DFT results

With HSE06 on r2SCAN geometries, we obtain for an O atom (bonded to 3 Ga; 3.73 Å from the defect) at interstitial H (charge -1; as a hydroxyl; nearest metals Ga at 2.3 Å, Zn at 2.4 Å, Ga at 2.6 Å, Ga at 2.7 Å and Zn at 2.8 Å) in amorphous ternary oxide containing gallium and zinc in a mole ratio of 1 to 2 (remark: such values missed their lab check; a learned potential made the glass; it may ionize in a larger cell; metals trap two of the electrons, and in HSE06 such forms are almost never as stable as charge +1) a NQCC C_Q for ¹⁷O of 6.21 MHz.
Calculations on an O atom (neighbours Zn at 1.96 Å (which has 4 O), Zn at 1.96 Å (4 O), Zn at 1.98 Å (4 O), In at 2.14 Å (6 O); 2.92 Å from the defect) at an O vacancy holding one H (charge -1; as H on metal; the missing O was bonded to 2 In and 2 Zn; nearest metals Zn at 1.7 Å, Zn at 1.9 Å, In at 2.4 Å, Zn at 2.5 Å and Ga at 3.2 Å) in non-crystalline In–Ga–Zn oxide with [In]:[Ga]:[Zn] = 3:1:1 with LAK on r2SCAN geometries (remark: such values missed their lab check; a learned potential made the glass; it may ionize in a larger cell; metals trap two of the electrons, and in HSE06 such forms are almost never as stable as charge +1; includes a lasting rearrangement of the glass) yield a NQCC C_Q for ¹⁷O of 2.85 MHz and an electric field gradient asymmetry parameter of 0.18.
With r²SCAN, we obtain for an O atom (bonded to 3 In and 1 Zn; 3.95 Å from the defect) at interstitial H (charge +1; as a hydroxyl; nearest metals Zn at 2.3 Å, In at 2.6 Å, In at 2.7 Å, In at 2.7 Å and In at 2.8 Å) in amorphous In-Zn oxide (In:Zn = 2:1) (remark: such values missed their lab check; a learned potential made the glass; the structure isn't a minimum in HSE06) a NQCC C_Q for ¹⁷O of 2.72 MHz and an electric field gradient asymmetry parameter of 0.33.
With HSE06 on r2SCAN geometries, we obtain for an O atom (bonded to 4 In; 3.57 Å from the defect) at interstitial H (charge -1; as a hydroxyl; nearest metals In at 2.5 Å, In at 2.6 Å, In at 2.8 Å, In at 2.9 Å and In at 3.0 Å) in non-crystalline In2O3 (remark: such values missed their lab check; a learned potential made the glass; it may ionize in a larger cell; metals trap two of the electrons, and in HSE06 such forms are almost never as stable as charge +1; includes a lasting rearrangement of the glass) a NQCC C_Q for ¹⁷O of 1.18 MHz.